Co$_5$Si (space group No. 123) was studied in DFT-r2SCAN, where its net magnetization equals 1.39 T and its spin polarisation at the Fermi level equals -45 %.
Ca5Zn2Sb (space group I4/mcm) was studied in DFT-r2SCAN, where its net magnetization equals 0.078 T and its spin polarisation at the Fermi level equals 32 %.
Within DFT-r2SCAN, La3In (space group I4/mmm) is found to have a net magnetization of 0.063 T and a spin polarisation at the Fermi level of 18 %.
CeYSe$_3$ (space group No. 63) was studied in r2SCAN+rVV10, where its net magnetization equals 0.086 T.
Ra$_2$ZnReO$_6$ (space group No. 225) was studied in DFT-r2SCAN, where its net magnetization equals 0.084 T and its spin polarisation at the Fermi level equals 100 %.
Within DFT-r2SCAN, Ce3Al (space group P21/m) is found to have a net magnetization of 0.32 T and a spin polarisation at the Fermi level of 38 %.
Within DFT-r2SCAN, V2WFe (space group P4/mmm) is found to have a net magnetization of 0.14 T and a spin polarisation at the Fermi level of 30 %.
NaPbVF$_6$ (space group No. 163) was studied in r2SCAN+U, where its net magnetization equals 0.17 T.
Within DFT-r2SCAN, Ti$_4$ZnAlO$_2$ (space group No. 187) is found to have a net magnetization of 0.20 T and a spin polarisation at the Fermi level of 23 %.
CsAgPu$_2$S$_4$ (space group No. 63) was studied in r2SCAN+rVV10, where its net magnetization equals 0.55 T.
CuPdRh2O6 (space group Cmmm) was studied in DFT-r2SCAN, where its net magnetization equals 0.27 T and its spin polarisation at the Fermi level equals -42 %.
SrInPuBr6 (space group P-31c) was studied in r2SCAN+rVV10, where its net magnetization equals 0.17 T.
Tl$_2$ScPaSe$_4$ (space group No. 10) was studied in r2SCAN+rVV10, where its net magnetization equals 0.10 T and its spin polarisation at the Fermi level equals 86 %.
Ag$_2$PO$_4$ (space group No. 11) was studied in DFT-r2SCAN, where its net magnetization equals 0.11 T and its spin polarisation at the Fermi level equals -84 %.
Within r2SCAN+rVV10, triclinic C2H10CeCl3O3 (space group No. 2) is found to have a net magnetization of 0.052 T.
Within DFT-r2SCAN, Sc$_2$MnRu$_5$B$_2$ (space group No. 127) is found to have a net magnetization of 0.19 T and a spin polarisation at the Fermi level of 10 %.